compound  space group  system  method  remark  result  measured
monoclinic Nb15IrC8  Cm  -  DFT-r2SCAN  -  compression modulus 233 GPa  -
Mg4TiN4  P-1  -  evGW0 from r2SCAN  -  smallest direct gap from eigenvalue self-consistent GW0 3.29 eV  -
tetragonal Ga4SnAs2S  I-42m  -  the study of doping limits (r2SCAN+rVV10, against HSE06's band edges)  -  depth of the n-type pinning level below the bottom of the conduction band 0.47 eV; p-type doping limit relative to the valence band maximum 0.55 eV  -
orthorhombic Sc2Co5B4(100) slab  Pbam  -  DFT-r2SCAN  on (100), next to Co  dissociation barrier of adsorbed H2 (r2SCAN) 0.07 eV; energy of the H2 dissociation transition state with the r2SCAN functional -0.20 eV  -
monoclinic Mg15CdTe8S8(20-3) slab  C2  -  DFT-r2SCAN  -  γ_surf 0.48 J/m²  -
MgAu2In2  Pmmn  (010) surface  DFT-r2SCAN  -  γ_surf 0.76 J/m²  -
orthorhombic Hf2ZrN4  Cmcm  -  DFT-HSE06  -  computed smallest valence-to-conduction band separation at the same k-point 1.00 eV; bandgap calculated with spin–orbit coupling (SOC) 0.74 eV  -
triclinic Hg3Cd8ZnS12  P1  -  HSEsol  -  bandgap calculated with spin–orbit coupling (SOC) 1.61 eV; crystallographic density D_x 5.58 g/cm3; energy relative to competing phases 6 meV atom⁻¹  -
orthorhombic ScSbS3(001) slab  Pnma  slab: large  the study of adsorption in HSE06 (starting from r2SCAN+rVV10's structures)  -  HSE06 ΔE_ads(H) 1.03 eV  -
L12 ZrIr3  Pm-3m  (221) surface  DFT-r2SCAN  -  γ_surf 2.83 J/m²  -
monoclinic In5As3Se3  Cm  -  DFT-HSE06  -  computed band gap 1.07 eV  -
monoclinic Hf4CuGe4(001) slab  C2/m  -  DFT-r2SCAN  -  γ_surf 1.63 J/m²  -
orthorhombic WMo2NiB3(010) slab  Cmcm  spin-restricted  DFT-r2SCAN  -  γ_surf 3.45 J/m²  -
α-bismuth(III) telluride  -  -  evGW0 from r2SCAN  -  smallest direct gap from eigenvalue self-consistent GW0 0.96 eV  smallest direct gap 0.18 eV
rhombohedral LaUO4  R-3m  -  DFT-r2SCAN  -  maximum on-site magnetic moment 0.85 μB; saturation magnetization 0.00 T; ferromagnetic stabilization energy relative to the lowest competing magnetic order -2 meV per magnetic atom  -
monoclinic ScHf5N4  C2/m  Rh as a dilute alloying solute  DFT-r2SCAN  -  ΔH_sol(Rh on Hf site) 1.48 eV; ΔH_sol(Rh on Hf site) at saturation 3.40 eV; change in supercell volume on replacing one hafnium atom with rhodium -4.8 Å^3  -